Computed values

Compound	Space group	System	Theory	Remark	Result
Sc2CoIn	P4/mmm	-0.5% biaxial strain in the (100) plane	r2SCAN meta-GGA	-	lattice constant c 7.069 Å; density 5.773 g/cm³; mean distance to the nearest neighbour 2.841 Å; shortest distance from Sc to its first shell of neighbours 2.760 Å; longest distance from Sc to its first shell of neighbours 3.290 Å; strain normal to the (100) plane 0.366 %
monoclinic ordered AgAlSe1.5Te0.5	No. 5	-3% biaxial strain in the (001) plane, other dimensions held	r2SCAN meta-GGA	-	mean distance to the nearest neighbour 2.447 Å; shortest distance from Al to its first shell of neighbours 2.364 Å; longest distance from Al to its first shell of neighbours 2.571 Å
monoclinic YNaO2	No. 12	-	HSE06 hybrid DFT	-	calculated smallest direct gap 5.942 eV
triclinic Ba2LaRuO6	No. 2	at 8 GPa	B3PW91	not the ground state	net magnetic moment 0.3 μB per atom